DFT results

compound, system, theory, remark, result
amorphous Ga-Zn oxide (Ga:Zn = 2:1), "H atom (neighbours Zn at 1.63 Å (which has 3 O), Ga at 1.79 Å (4 O); nearest O at 2.39 and 2.60 Å) at an O vacancy holding one H (charge +1; as H on metal; the missing O was bonded to 2 Ga and 2 Zn; nearest metals Zn at 1.9 Å, Ga at 1.9 Å, Zn at 2.4 Å, Ga at 2.4 Å and Zn at 3.4 Å)", HSE06 on r²SCAN geometries, "such values missed their lab check, which had only other elements; a learned potential made the glass", electric quadrupole coupling constant C_Q of the ²H nucleus 0.074 MHz; quadrupolar asymmetry parameter ηQ 0.31
"hydroxylated α-Al2O3(0001), with 15.3 bridging OH per nm²", "In atom (bonded to 3 I, and to 3 O of the surface) of intact adsorbed InI3, coverage 0.73 per nm²", PBEsol ΔSCF on r²SCAN+rVV10 geometries, "its lab check passed, but had no case like this; its calibration, in a metal, may not carry over", "In 3d5/2 core ionization energy (relative to the vacuum level of the surface with no adsorbate, calibrated using one experimental peak) 449.02 eV"
silicon, "pair made of substitutional Te and substitutional B, charge 0, spin 1/2, about Cs symmetry, nucleus: Si with 4 Si at 2.36 Å, 5.8 Å from the atom with the most spin, mean of 2 alike", DD-PBE0 on HSE06 geometries, the cell is far too small for this state; sensitive to the k-mesh; the isotropic part lacks core polarization, Fermi-contact hyperfine coupling a for silicon-29 -20.3 MHz; ²⁹Si anisotropic hyperfine parameter b (with A∥ = a + 2b) -0.28 MHz
(101) surface of α-cristobalite SiO₂ with 4.9 Q³ silanols/nm², "band of the bend of OH bonded to Si (mixed with the Si-O stretch of OH bonded to Si; motion of the slab's own bonds; 2 modes per cell) at the reacting site before the step O-H* + SiPh(OMe)3 → O-SiPh(OMe)2* + MeOH, cell area 1.6 nm²", r²SCAN+rVV10, -, contribution of the assigned motion to the band 60 %
beta-silicon nitride, "pair made of a N vacancy defect and Si-site Hf, 3-fold Si-coordinated N site, mean distance 1.73 Å, total magnetic moment 0 μB for q = +1 and 1 μB for q = 0", DD-r²SCAN, "such barriers missed their lab check, and real ones can be far lower", "classical h⁺ capture barrier (CCD curve crossing, q_initial = 0) 1.08 eV; Marcus hole-capture barrier, q = 0 0.82 eV"
SiF₃ adsorbed on the Pt(111) surface, -, r²SCAN+rVV10//rev-vdW-DF2, the same calculation in rev-vdW-DF2 missed its lab check, "formation energy referenced to gas-phase HF, SiH₄ and H₂ -5.67 eV"
the aqueous cleavage of the Ga-O bond of GaF2(H2O)-OGa(OH)2(H2O) (a cluster model of Ga2O3) by HF with H3O⁺, "3 further explicit waters, etchant at 1 mol/L, its parts already together, a path on which the metal first binds the new group", LC-ωPBE-D3(BJ)/SMD//B3LYP-D4, "this method missed its lab check; includes the metal's uptake of water; the metal may hold too few waters; forms with a further bridge, which can be much lower, were left out", ΔGPC relative to isolated reactants (T = 25 °C) -45.4 kJ/mol
Si–Si bond cleavage in SiF₃-Si(GeH₃)₃ (SiGe cluster model) by H2O in aqueous solution, "in neat water with 3 additional explicit waters, associative route", r²SCAN-D4/SMD//B3LYP-D4, this method missed its lab check, "Δ‡G at 25 °C (greatest increase from the reactants or any preceding local minimum) 69.7 kJ/mol; log₁₀(k_TST/s⁻¹) per bond (pure H₂O, 25 °C) 0.6"